Simulation summary

Calculations on a carbon substitutional on antimony in ordered Ga0.5Al0.5Sb (space group I-42d) (at the chemical potential limit most favorable to the defect) with r2SCAN+rVV10 with HSE06 band edges yield a formation energy with Fermi level at valence band top (charge 0) of 2.48 eV and a formation energy with Fermi level at valence band top (charge -1) of 2.50 eV.
Calculations on a hydrogen interstitial defect in LuY3O6 (space group C2) with hybrid DFT (HSE06) yield a transition level above valence band (+1/-1) of 3.41 eV and a transition level below conduction band (+1/-1) of 2.19 eV.